First-principles data

Compound  Space group  Case  Functional  Remark  log10 of the vacancy concentration per host atom required to trap 50% of the Br at 100 °C  log10 of the vacancy concentration per host atom required to trap 50% of the Br at 400 °C  log10 of the vacancy concentration per host atom required to trap 50% of the Br at 800 °C
nickel monosilicide  Pnma  V_Ni–Br complex  DFT-r2SCAN  not checked against measurements; the small cell strains the interstitial, raising its energy  -27.8  -15.6  -10.0
trinickel aluminide  Pm-3m  V_Al–Br complex  DFT-r2SCAN  not checked against measurements; run without spin, though r2SCAN would give the crystal moments; the small cell strains the interstitial, raising its energy  -73.4  -41.2  -26.4